Computed values

Ca$_2$RhIr$_3$Ga$_4$ intermetallic in P$\bar{4}$m2, No. 115 by r²SCAN => number of electrons in occupied 4d states per Rh atom 8.5, DOS-weighted average of E − E$_F$ over occupied Rh 4d states -2.14 eV, number of electrons in occupied 5d states per Ir atom 8.3, DOS-weighted average of E − E$_F$ over occupied Ir 5d states -2.44 eV, number of electrons in occupied 4s states per Ga atom 1.2, DOS-weighted average of E − E$_F$ over occupied Ga 4s states -6.93 eV
RaTe2 in C2/c by r2SCAN+rVV10 => number of electrons in occupied 5s states per Te atom 1.9, occupied Te 5s band center relative to the valence band maximum -10.30 eV, number of electrons in occupied 5p states per Te atom 4.8, occupied Te 5p band center relative to the valence band maximum -1.73 eV
CaPdZnSn$_2$ intermetallic in I$\bar{4}$m2, No. 119 by r²SCAN => number of electrons in occupied 5p states per Sn atom 3.4, DOS-weighted average of E − E$_F$ over occupied Sn 5p states -2.77 eV
NiAsSe in P2$_1$3, No. 198 by r²SCAN => number of electrons in occupied 4p states per Se atom 4.4, DOS-weighted average of E − E$_F$ over occupied Se 4p states -4.35 eV
CdFeTeO$_6$ in P4$_2$nm, No. 102 by r2SCAN+U => number of electrons in occupied 4d states per Cd atom 9.8, DOS-weighted average of E − E$_F$ over occupied Cd 4d states -6.28 eV, number of electrons in occupied 3d states per Fe atom 5.6, DOS-weighted average of E − E$_F$ over occupied Fe 3d states -5.88 eV, number of electrons in occupied 5s states per Te atom 0.7, DOS-weighted average of E − E$_F$ over occupied Te 5s states -9.86 eV
CoIr$_2$Ga$_4$ intermetallic in R$\bar{3}$m, No. 166 by r²SCAN => number of electrons in occupied 3d states per Co atom 7.9, DOS-weighted average of E − E$_F$ over occupied Co 3d states -1.91 eV, number of electrons in occupied 5d states per Ir atom 8.1, DOS-weighted average of E − E$_F$ over occupied Ir 5d states -3.12 eV, number of electrons in occupied 4s states per Ga atom 1.0, DOS-weighted average of E − E$_F$ over occupied Ga 4s states -7.55 eV
NaBaAgSnSe$_4$ in I$\bar{4}$, No. 82 by r2SCAN+rVV10 => number of electrons in occupied 4d states per Ag atom 9.8, occupied Ag 4d band center relative to the valence band maximum -3.56 eV, number of electrons in occupied 5p states per Ba atom 6.0, occupied Ba 5p band center relative to the valence band maximum -13.29 eV, number of electrons in occupied 5s states per Sn atom 1.2, occupied Sn 5s band center relative to the valence band maximum -8.48 eV
TlSbTe2 in R-3m by r2SCAN+rVV10 => number of electrons in occupied 5s states per Te atom 1.8, occupied Te 5s band center relative to the valence band maximum -11.32 eV, number of electrons in occupied 5p states per Te atom 4.3, occupied Te 5p band center relative to the valence band maximum -2.75 eV
CeIr$_5$ intermetallic in P6/mmm, No. 191 by r²SCAN => number of electrons in occupied 5d states per Ce atom 2.4, DOS-weighted average of E − E$_F$ over occupied Ce 5d states -2.98 eV, number of electrons in occupied 4f states per Ce atom 1.1, DOS-weighted average of E − E$_F$ over occupied Ce 4f states -0.72 eV, number of electrons in occupied 5d states per Ir atom 7.8, DOS-weighted average of E − E$_F$ over occupied Ir 5d states -3.12 eV
C$_8$H$_7$N$_3$S$_2$ in P2$_1$2$_1$2$_1$, No. 19 by r2SCAN+rVV10 => number of electrons in occupied 2p states per C atom 2.5, occupied C 2p band center relative to the valence band maximum -5.57 eV, number of electrons in occupied 1s states per H atom 0.6, occupied H 1s band center relative to the valence band maximum -7.04 eV, number of electrons in occupied 2p states per N atom 3.6, occupied N 2p band center relative to the valence band maximum -6.34 eV
YPdPtAg in Pmmm by r²SCAN => number of electrons in occupied 4d states per Ag atom 9.7, DOS-weighted average of E − E$_F$ over occupied Ag 4d states -5.61 eV
HfGeCl$_6$ in P$\bar{3}$1c, No. 163 by r2SCAN+rVV10 => number of electrons in occupied 5d states per Hf atom 2.4, number of electrons in occupied 4s states per Ge atom 2.0, occupied Ge 4s band center relative to the valence band maximum -5.36 eV, number of electrons in occupied 4p states per Ge atom 1.5, number of electrons in occupied 3p states per Cl atom 5.3, occupied Cl 3p band center relative to the valence band maximum -2.53 eV
La$_8$PdZn$_2$ intermetallic in C2/m, No. 12 by r²SCAN => number of electrons in occupied 3d states per Zn atom 9.9, DOS-weighted average of E − E$_F$ over occupied Zn 3d states -7.07 eV
Ag5(BF4)F4 in I-4 by r²SCAN => number of electrons in occupied 4d states per Ag atom 9.9, occupied Ag 4d band center relative to the valence band maximum -1.16 eV, number of electrons in occupied 2p states per B atom 0.8, occupied B 2p band center relative to the valence band maximum -7.80 eV, number of electrons in occupied 2p states per F atom 5.6, occupied F 2p band center relative to the valence band maximum -4.34 eV
NiPt intermetallic in P2/m, No. 10 by r²SCAN => number of electrons in occupied 3d states per Ni atom 8.7, DOS-weighted average of E − E$_F$ over occupied Ni 3d states -2.15 eV, number of electrons in occupied 5d states per Pt atom 9.0, DOS-weighted average of E − E$_F$ over occupied Pt 5d states -3.63 eV
C$_{15}$H$_{18}$N$_2$O in P$\bar{1}$, No. 2 by r2SCAN+rVV10 => number of electrons in occupied 2p states per C atom 2.8, occupied C 2p band center relative to the valence band maximum -5.35 eV, number of electrons in occupied 1s states per H atom 0.7, occupied H 1s band center relative to the valence band maximum -5.85 eV, number of electrons in occupied 2p states per O atom 4.2, occupied O 2p band center relative to the valence band maximum -5.05 eV